Computed values

DFT (r2SCAN) gives ZrWSe2Te2 (P-3m1, trigonal) (remark: doubtful: it includes the strain energy of another functional's geometry) a formation energy of -0.54 eV per atom.
DFT (PBEsol) predicts that a two-dimensional (2D) nanosheet of ordered GeS0.5Se0.5 has an ionization energy of 4.39 eV.
N12 gives intermetallic ZrMn2Zn3 (P4/mmm, tetragonal) (-1% biaxial strain in the (001) plane) a volume of 14.6 Å³ per atom.
rVV10 gives C24H15F6O8SbS8 (P-1, triclinic) a shear modulus (Hill average) of 6.96 GPa, a Young's modulus (Hill average) of 18.63 GPa and a Poisson's ratio (Hill average) of 0.338.
GW (G0W0@r2SCAN) gives BaBiSe2F (P4/nmm) a calculated smallest direct gap of 1.131 eV.
r2SCAN+D3(BJ) gives CsKLaBiTe4 (P2/m) (remark: doubtful: it includes the strain energy of another functional's geometry) a formation energy of -1.22 eV per atom.
DFT (r2SCAN) predicts that intermetallic ScTi4Tl5 (P4/mmm, tetragonal) (remark: doubtful: the cells may be in different spin or electronic states, so their differences needn't come from the stated change) has a magnetic moment of 0.07 μB per atom.
DFT (r2SCAN) predicts that MgZn5Se2Te4 (P3m1, trigonal) (+2.25% uniaxial strain along [1-100], other dimensions held) has an energy relative to the unstrained cell of 3.234 meV/atom and a uniaxial stress, positive in tension of 1.738 GPa.
DFT (PBEsol) predicts that intermetallic Mn2NiAu3 (Cmmm, orthorhombic) has a density of 14.22 g/cm³, a mean distance to the nearest neighbour of 2.727 Å, a lattice constant a of 3.929 Å, a lattice constant b of 11.92 Å, a lattice constant c of 3.788 Å and a mean distance from the Ni site to its 12 nearest neighbours of 2.744 Å.
PET-MAD-S 1.6 (machine-learned potential) predicts that ordered Ga0.2Al0.8N (I4/m, tetragonal) has a volume of 8.5 Å³ per atom.
DFT-LDA gives intermetallic MoFeIr2 (P4/mmm, tetragonal) a formation energy of -0.25 eV per atom.
RPA@r2SCAN predicts that Na3CrO4 (I-42m) has a formation energy of -1.94 eV per atom.